HSE06-D3(BJ)//r2SCAN+rVV10 predicts that the reaction GeCl2(g) → GeCl2* (addition to dangling bonds; the Ge atom bridges the two sites) at the two atoms of the upper terrace's last dimer (bare Si and bare Si) on otherwise H-covered Si(001)-(2×1) with SB steps (rebonded) (4.73 nm² surface cell) (remark: r2SCAN+rVV10 missed its lab check on barriers; a lower path may exist) has an activation barrier (from the adsorbed state) of 0.35 eV, a transition-state energy (relative to the separated reactants) of -1.13 eV and a reverse barrier of 0.82 eV.

HSE06-D3(BJ)//r2SCAN+rVV10 with a ωB97M-V cluster correction predicts that the etch step (*O)3Si(OH) + HF(g) → (*O)3SiF + H2O(g) (HF replacing OH) on non-crystalline SiO₂ with free OH at an areal density of 1.4 nm⁻² (initial d(Si-O) = 1.62, 1.64, 1.64, 1.66 Å at the reacting Si, 1.62 Å bond broken, cell area 1.45 nm²) (remark: r2SCAN+rVV10 missed its lab check on barriers; one patch of a glass that a learned potential made; one site of one small amorphous model; other bonds change too; the surface is metastable, as it has a lower form) has an activation barrier (from the adsorbed state) of 1.06 eV, a transition-state energy (relative to the separated reactants) of 0.70 eV and a reverse barrier (from the adsorbed products) of 1.42 eV.